Fe₂CoCu (Pmmm, #47) | r2SCAN | magnetic moment 1.79 μB per atom
Mn₃Al₂Ge₄O₁₄ (P321, #150) | r2SCAN | magnetic moment 0.22 μB per atom
Sr₂TiRuO₆ (I4/m, #87), -1.6% (001) biaxial strain | LAK | magnetic moment 0.20 μB per atom
cubic LaCoO3 (Pm-3m), at 3 GPa | PBE | magnetic moment 0.27 μB per atom; vs experiment: LaCoO3 (phase not stated): saturation moment per atom 0.14 μB (epitaxial film under tensile strain)